Compound, Symmetry, Case, Method, Remark, Result
MgPb2HgTe4, No. 6, -, PBEsol, -, ΔEf -0.3 eV per atom
In4SiGeS2Te4, No. 38, -, PBEsol, doubtful: the cell and its end members may not have kept one structure, mixing energy relative to In2GeSTe2 and In2SiSTe2 in the I4mm structure 1.626 meV/atom
Rb2KInBr4, P2/m, -, PBEsol, -, volume per atom 37 Å³ per atom
lanthanum dibromide, No. 160, (0001) plane strained biaxially by -1.2%, rVV10, -, minimum optical phonon frequency ω_min at the Γ point (imaginary modes negative) 91.03 1/cm